According to PBEsol, interstitial fluorine at the (101)/[010] symmetric tilt boundary in θ-phase CuAl2 (one solute per 0.92 nm² of boundary area) (remark: not checked against measurements; a lower structure of the clean boundary exists) has an effect of solute on work of separation, per solute atom, Rice-Wang (positive = cohesion-enhancing, negative = embrittling), ground-state solute site on either fracture surface of -0.86 eV.

At the HSE06 on r2SCAN geometries level, an O atom (bonded to 1 Ga and 2 Zn; 3.81 Å from the defect) at an O vacancy (charge 0; the missing O was bonded to 2 In and 1 Zn; nearest metals In at 1.7 Å, In at 2.0 Å, Zn at 2.6 Å, Ga at 3.4 Å and Ga at 3.7 Å) in amorphous InGaZnO4 (remark: such values missed their lab check; a learned potential made the glass) shows a ¹⁷O C_Q of 4.55 MHz.

At the scalar-relativistic r2SCAN level, an isolated neutral P–Ir atom pair (lowest-lying state found, unrestricted orbitals) shows a ⟨S²⟩ at 0.6 Å of 2.01, a ⟨S²⟩ at 0.7 Å of 2.01, a ⟨S²⟩ at 0.8 Å of 2.01, a ⟨S²⟩ at 0.9 Å of 2.02, a ⟨S²⟩ at 1 Å of 2.01 and a ⟨S²⟩ at 1.1 Å of 2.01.

According to CCSD(T)//PBE0-D3(BJ), the gas-phase reaction Ti(OMe)4(PH3) → Ti(OMe)4 + PH3 (remark: not checked against measurements; a ligand is only loosely held) has a bond dissociation energy at 298 K (as an enthalpy) of 11.0 kJ/mol.